Calculated properties

Compound	Space group	Case	Method	Remark	Result
Al3Sc intermetallic	Pm-3m, #221	migration of the He interstitial, at the top of the highest barrier on the 3D diffusion pathway, 1 Sc and 2 Al neighboring He	r2SCAN meta-GGA	-	closest He-Sc contact 1.72 Å; closest He-Al contact 2.13 Å; He offset from the nearest ideal Sc position 1.42 Å; jump length λ of the helium atom 0.95 Å
(CH3)2NNH2(ads) → N(CH3)2(ads) + NH2(ads) on F-covered Ir(111), initial F coverage 11.6 atoms nm⁻²	-	in-plane cell area 1.03 nm²	harmonic transition-state theory on r2SCAN+rVV10//rev-vdW-DF2	the same calculation in rev-vdW-DF2 missed its lab check on clean surfaces' barriers; may be too fast, as any rise to the separated fragments isn't counted	log10(k_1/s⁻¹), forward step, T = 200 °C 4.9; log10(k_1/s⁻¹), forward step, T = 300 °C 6.5; log10(k_1/s⁻¹), forward step, T = 400 °C 7.6
aqueous cleavage of the Si-O bond of Si(OSiH3)(OH)2-OSiH3 (a cluster model of SiO2) by water (helped by acetic acid)	-	1 M etchant, 3 more waters treated explicitly, associative channel	r2SCAN-D4/SMD//B3LYP-D4	this method missed its lab check; the change with temperature is unreliable	decadic logarithm of the Eyring–Polanyi rate per bond in s⁻¹ at 80 °C with etchant at 1 mol dm⁻³ 0.5
interstitial fluorine at the commensurate interface between Al3Sc(111) and the titanium-terminated TiN(111) surface	-	area per solute 0.87 nm², supercell with 1:4 surface cells, rotation angle 0°, in-plane strains in TiN of -3.4% and -3.4%	DFT (PBEsol)	the same calculation in r2SCAN missed its lab check; an idealized interface, with no sites tried inside the TiN; the conductor would break within itself first	Rice-Wang strengthening energy per solute atom (positive = strengthening, negative = embrittling), solute remaining on the TiN surface -2.79 eV
clean (0001) surface of ruthenium	-	reaction Ru(EtCp)(dmpd) → C14H19Ru* + H* (by C-H scission; Ru(EtCp)(dmpd) = (2,4-dimethylpentadienyl)(ethylcyclopentadienyl)ruthenium) at a full inhibitor layer of acetic acid (bound by AcOH → C2H3O2* + ½ H2; 7.6 per nm²), less one molecule per cell,, 1.57 nm² periodic slab, gas held at 10 Pa	transition-state theory on optB88-vdW//r2SCAN+rVV10	not checked against measurements; a product has no bond to the surface, and might desorb; with estimated vibrations	log10(k_−1/s⁻¹) for the reverse step at 250 °C 7.2
conversion of surface-bound Al(CH3)3Cl and MoOCl2 into surface-bound Al(CH3)2Cl and MoO(CH3)Cl2 on Mo(110)	-	-	rev-vdW-DF2	this method puts whole depositions too far uphill; a pose with a barely broken bond is lower; a bond is so stretched that an adsorbate may be little more than its pieces	energy of reaction with all species adsorbed separately -0.90 eV
Y,Gd-codoped polar orthorhombic (Pca2_1) HfO2 with Y on 6.25% and Gd on 6.25% of the cation sites and compensating vacancies on 3.12% of the O sites	-	fully relaxed Hf28Y2Gd2O62 supercell, one special quasi-random structure	r2SCAN+rVV10	not checked against measurements	lattice parameter a 5.252 Å; cell length b 5.060 Å; c-axis lattice parameter 5.113 Å
CoSi2 (cobalt silicide)	Fm-3m, #225	free-standing (110) nanofilm (thickness 1.13 nm), 6 layers of atoms, upper face decorated with ordered fluorine adatoms (5 nm⁻²), J ∥ [001], T = 300 K	r2SCAN meta-GGA	not checked against measurements	width-normalised ballistic conductance for a chemical potential shift of -0.2 eV 4.99 G₀/nm; width-normalised ballistic conductance for a chemical potential shift of -0.1 eV 4.64 G₀/nm; width-normalised ballistic conductance for a chemical potential shift of +0.1 eV 6.24 G₀/nm; width-normalised ballistic conductance for a chemical potential shift of +0.2 eV 5.76 G₀/nm
Mg-W co-doped m-ZrO2 (P21/c), 3.12 cat% Mg and 3.12 cat% W	-	fully relaxed Zr30MgWO64 supercell, one special quasi-random structure	DFT (PBEsol)	-	ε_r^S (static, mean) 21.1; minimum principal value of the static relative permittivity tensor at fixed strain 17.2; intermediate principal component of the static permittivity tensor (clamped) 22.1; largest principal static dielectric constant at fixed strain 24.1
bare amorphous Al2O3	-	surface O atom (bonded to 3 Al; 3.2 Å below the adsorbate-free surface's top heavy atom) beside reacted H2O (split into OH (on Al) and H (on O)), coverage 0.90 per nm²	PBEsol ΔSCF on r2SCAN+rVV10 geometries	one small patch, and a learned potential made the glass; other products may be lower	O 1s core ionization energy (relative to the vacuum level of the surface with no adsorbate, calibrated using one experimental peak) 537.08 eV; XPS chemical shift of O 1s from the substrate component 0.19 eV
Ge1 Si1	F-43m, #216	Si PKA, single 9.95 eV recoil event, 4 Ge nearest neighbours, 144-atom supercell at 0 K, initial velocity ~3° from [-1-1-1] and 68° from the vector to one of those neighbours, aimed to miss the Ge atom 4.1 Å ahead by 2.1 Å	r2SCAN molecular dynamics	-	final number of germanium vacancies (V_Ge) 0.00; final number of silicon vacancies (V_Si) 1; final count of defect atoms (interstitials + shifted atoms + antisites) 1; like-atom replacement count 0.00; final displacement of the primary knock-on atom 4.7 Å
gaseous IrHCl3⁺	-	singlet, cation of: trichlorohydridoiridium	r2SCAN-D4//ωB97X-D3(BJ)	-	singlet-to-triplet electronic energy change 0.74 eV
c-Si	-	H_{i}-Au_{Si} associate, overall spin moment 2 μB when the defect charge is 0, 1 μB when it is -1	HISS	the spin is unsure; such values missed their lab check	E(q = 0, R_eq of q = -1) − E(q = 0, R_eq of q = 0) 0.23 eV; E(q = -1, R_eq of q = 0) − E(q = -1, R_eq of q = -1) 0.20 eV
Sn(OtBu)4 adsorbed on α-cristobalite SiO2(101) with 4.9 single silanols per nm²	-	non-dissociative adsorption, θ = 0.61 nm⁻²	HSE06-D3//r2SCAN+rVV10	the same calculation in r2SCAN+rVV10 missed its lab check	E_slab+ads − E_slab − E_ads,free -1.27 eV
amorphous In-Zn-O with In:Zn = 5:1	-	O atom (of those within 4 Å) whose 1s level changes most at interstitial H (charge -1)	HSE06 ΔSCF on r2SCAN geometries	not checked against measurements; a learned potential made the glass; some sites include a lasting rearrangement of the glass; most sites probably have a lower form	O 1s XPS BE shift variability between sites (1 SD, n = 8) 0.29 eV
gas-phase dissociation TaMeCl3 → TaCl3 + CH3	-	-	r2SCAN-D4//ωB97X-D3(BJ)	not checked against measurements; a ground state's spin is unsure	ΔE_diss(0 K) 2.72 eV
amorphous InGaZnO4 quenched at 270 K/ps	-	O atom (bonded to 2 Ga and 1 Zn; 2.55 Å from the defect) at an O vacancy holding one H (charge +1; as H on metal; the missing O was bonded to 2 In, 1 Ga and 1 Zn; nearest metals In at 2.0 Å, Zn at 2.2 Å, In at 2.8 Å, Ga at 3.3 Å and Ga at 3.5 Å)	r2SCAN meta-GGA	not checked against measurements; a learned potential made the glass; includes a lasting rearrangement of the glass; without the cell's charged background, about 0.2 eV higher per unit of positive charge; with the core hole its sign may differ	initial-state O 1s binding energy relative to the average for oxygen in the defect-free film 0.04 eV; change in the atom's initial-state O 1s binding energy on introducing the defect -0.03 eV
gas-phase dissociation InCl3(PMe3) → InCl2(PMe3) + Cl	-	-	PBE0-D3(BJ)//ωB97X-D3(BJ)	not checked against measurements	ΔE_diss(0 K) 3.99 eV
Zn-substituted polar orthorhombic Hf0.5Zr0.5O2 with Zn on 3.12% of cation sites and 1.56% of the O sites vacant to compensate it	-	biaxially strained (0%) (111) film, one Zr16Hf15ZnO63 special quasi-random supercell, monodomain state, direction 1 the long axis and direction 3 the polar axis, with P measured from fluorite	r2SCAN meta-GGA	not checked against measurements	out-of-plane d33,f of a substrate-clamped film -2.26 pm/V
HfZrO4	Pc	S on O's site, an ordered alloy, in its lowest form at each charge	HSE06 hybrid DFT	not checked against measurements	formation energy relative to the unstrained crystal at -1.5% hydrostatic volume strain, defect charge 0 190 meV; formation energy relative to the unstrained crystal at +1.5% hydrostatic volume strain, defect charge 0 -187 meV; formation enthalpy change of the defect in charge state 0 with -2% equibiaxial strain in the (001) plane 457 meV; formation enthalpy change of the defect in charge state 0 with +2% equibiaxial strain in the (001) plane -418 meV; ΔE_f (q = 0) at -1% strain under uniaxial stress along [100] 74 meV; ΔE_f (q = 0) at +1% strain under uniaxial stress along [100] -70 meV
layered hexagonal (held flat) ZnO with Mg on 16.7% of the cation sites	-	clamped to the wurtzite phase's (0001) plane at -1% biaxial strain, one quasi-random Zn40Mg8O48 cell	r2SCAN+rVV10	not checked against measurements	lattice parameter a 3.199 Å; c-axis lattice parameter 4.749 Å
Al,Sc-codoped polar orthorhombic (Pca2_1) Hf0.5Zr0.5O2 with Al on 6.25% and Sc on 6.25% of the cation sites and compensating vacancies on 3.12% of the O sites	-	cell relaxed to zero stress, single Hf14Zr14Al2Sc2O62 SQS, all units switched together through Pbcm, oxygen penetrating the cation planes	HSE06 on r2SCAN+rVV10 geometries	not checked against measurements; a more distorted form of the stress-free polar phase is lower	polarization switching barrier 160.0 meV per formula unit
the second intermediate in the aqueous cleavage of the Si-N bond of Si(NH2)(OH)2-NHSiH3 (a cluster model of silicon nitride) by HF with H3O⁺	-	3 further explicit waters, etchant at 1 mol/L, its parts already together, associative path; at this point: adduct	B3LYP-D4/C-PCM	-	Si-N bond distance (bond to the leaving group) 1.945 Å; Si-F bond length (entering group) 1.637 Å; angle between the newly formed bond and the leaving-group bond 88 deg
hydroxylated monoclinic ZrO2(-111), with 4.5 bridging OH per nm²	-	bis(ethylcyclopentadienyl)ruthenium adsorbed on a full inhibitor layer of butanethiol (bound by BuSH + OH* → C4H9S* + H2O; 3.0 per nm²), 1.33 nm² cell	r2SCAN+rVV10	not checked against measurements	molecular E_ads, negative for exothermic adsorption -0.90 eV